GGA-PBE predicts that substitutional Ag on the Rh site in RhCo (space group R-3m) (1 of 16 replaced) has a near-Fermi-level density of states (DOS, window half-width ≈ 0.4 eV) of 1.363 states/eV per atom, a spin polarization near the Fermi level of -35.27 %, a net magnetic moment of the simulation cell (spin only) of 37.92 Bohr magnetons and a maximum local spin moment of 1.964 Bohr magnetons.

DFT-LDA gives Pd (space group Fm-3m) (remark: doubtful) a near-Fermi-level density of states (DOS, window half-width ≈ 0.4 eV) of 1.615 states/eV per atom.